Compound	Space group	Method	Result
MnFeRuGe	F-43m	r2SCAN	maximum local spin magnetic moment μ_spin within a sphere 3.26 μ_B
Mg5MnAg6	Immm	r2SCAN	maximum local spin magnetic moment μ_spin within a sphere 4.30 μ_B
Y3CoAl	C2/m	r2SCAN	maximum local spin magnetic moment μ_spin within a sphere 1.14 μ_B
RuPO4	Cmcm	r2SCAN	maximum local spin magnetic moment μ_spin within a sphere 0.60 μ_B; average spin splitting in the highest 1 eV of occupied states 0.009 eV; average spin splitting in the lowest 1 eV of unoccupied states 0.023 eV; total energy of the lowest non-AM ordering minus that of the lowest AM ordering 0.8 meV per magnetic atom
LaGdS3	Pnma	r2SCAN	maximum local spin magnetic moment μ_spin within a sphere 6.97 μ_B; total energy of the lowest non-AM ordering minus that of the lowest AM ordering -1.3 meV per magnetic atom
SrCo3Ge2	P63/mmc	r2SCAN	maximum local spin magnetic moment μ_spin within a sphere 2.09 μ_B; average spin splitting in the highest 1 eV of occupied states 0.017 eV; average spin splitting in the lowest 1 eV of unoccupied states 0.019 eV; maximum spin polarisation of the current 0.0 %; total energy of the lowest non-AM ordering minus that of the lowest AM ordering 3.9 meV per magnetic atom
Fr2WBr6	Fm-3m	r²SCAN+U+rVV10	maximum local spin magnetic moment μ_spin within a sphere 1.41 μ_B
Cs2AgAmCl6	Fm-3m	r²SCAN+rVV10	maximum local spin magnetic moment μ_spin within a sphere 5.74 μ_B
VOF	P21/c	r²SCAN+U	maximum local spin magnetic moment μ_spin within a sphere 1.56 μ_B; total energy of the lowest non-AM ordering minus that of the lowest AM ordering -1.5 meV per magnetic atom
CuAl2Br8	C2/m	r²SCAN+U+rVV10	maximum local spin magnetic moment μ_spin within a sphere 0.48 μ_B
Ba2Mn2Bi2O	P63/mmc	r²SCAN+rVV10	maximum local spin magnetic moment μ_spin within a sphere 3.66 μ_B; total energy of the lowest non-AM ordering minus that of the lowest AM ordering -30 meV per magnetic atom
half-Heusler GdAuPb	-	r2SCAN	maximum local spin magnetic moment μ_spin within a sphere 7.08 μ_B
Ti6InSb	Amm2	r2SCAN	maximum local spin magnetic moment μ_spin within a sphere 0.94 μ_B
Cu3ZnW4O16	P1	r²SCAN+U	maximum local spin magnetic moment μ_spin within a sphere 0.74 μ_B
RbCeCdS3	Cmcm	r²SCAN+rVV10	maximum local spin magnetic moment μ_spin within a sphere 1.00 μ_B; total energy of the lowest non-AM ordering minus that of the lowest AM ordering -0.3 meV per magnetic atom
Ti3CuIn	C2/m	r2SCAN	maximum local spin magnetic moment μ_spin within a sphere 0.89 μ_B
PdVS2	R-3m	r2SCAN	maximum local spin magnetic moment μ_spin within a sphere 0.91 μ_B
TaMnSi2	Immm	r2SCAN	maximum local spin magnetic moment μ_spin within a sphere 1.92 μ_B; total energy of the lowest non-AM ordering minus that of the lowest AM ordering -18 meV per magnetic atom
La2CuPtO6	P21/m	r²SCAN+U	maximum local spin magnetic moment μ_spin within a sphere 0.61 μ_B; average spin splitting in the highest 1 eV of occupied states 0.013 eV; average spin splitting in the lowest 1 eV of unoccupied states 0.004 eV; total energy of the lowest non-AM ordering minus that of the lowest AM ordering -0.2 meV per magnetic atom
Ba2Ru7O18	P-1	r2SCAN	maximum local spin magnetic moment μ_spin within a sphere 1.20 μ_B
K3YPu2S6	C2/m	r²SCAN+rVV10	maximum local spin magnetic moment μ_spin within a sphere 4.73 μ_B
SrCu2O3	Cmmm	r2SCAN	maximum local spin magnetic moment μ_spin within a sphere 0.51 μ_B
NiAs-type vanadium phosphide	P63/mmc	r2SCAN	maximum local spin magnetic moment μ_spin within a sphere 1.14 μ_B; total energy of the lowest non-AM ordering minus that of the lowest AM ordering -103 meV per magnetic atom
ScMnSb2	P4/nmm	r2SCAN	maximum local spin magnetic moment μ_spin within a sphere 4.09 μ_B